DFT results

monoclinic Ga2O3, defect pair of C incorporated on the O sublattice and an O-site vacancy, charge +2, on the O site with 4 Ga at 1.87 to 2.08 Å and the O site with 3 Ga at 1.84 to 1.94 Å, atom: Ga with 4 O at 1.88 to 2.19 Å and 1 C at 1.97 Å, 2.0 Å from the defect / PBEsol ΔSCF on r2SCAN geometries (remark: such values missed their lab check, which had only other elements) / Ga 2p BE shift referenced to the same crystallographic site in the pristine host: 0.43 eV / Ga 2p XPS chemical shift vs. the mean of all gallium sites in the defect-free crystal: 0.36 eV
amorphous InGaZnO4 with a low mass density of 5.24 g cm⁻³, nearest metal to an H on metal at an O vacancy holding two H (charge +2) / LAK ΔSCF on r2SCAN geometries (remark: not checked against measurements; a learned potential made the glass; without the cell's charged background, about 0.2 eV higher per unit of positive charge; some sites include a lasting rearrangement of the glass) / average Ga 2p chemical shift at 6 gallium sites from the mean gallium binding energy in the defect-free film: 0.33 eV / minimum Ga 2p core-level shift (CLS) across 6 Ga sites, referenced to the mean Ga binding energy in the defect-free film: 0.15 eV / ΔBE(Ga 2p) relative to the Ga mean in the defect-free film (max of 6 Ga sites): 0.48 eV